Calculated properties

## CsYGeBr6 (P312)
r2SCAN+rVV10 shifted to the HSE06 gap results
refractive index in the long-wavelength limit: 1.87
electronic part of the relative permittivity (εel): 3.50
optical constant n at 589 nm: 1.94
Δn(λ → ∞): 0.036
double refraction for 589 nm light: 0.049
Vd: 18

## NaTlThCl6 (P-31c)
r2SCAN+rVV10 shifted to the HSE06 gap results
refractive index in the long-wavelength limit: 1.73
electronic part of the relative permittivity (εel): 2.99
optical constant n at 589 nm: 1.76
Δn(λ → ∞): 0.009
double refraction for 589 nm light: 0.008
Vd: 35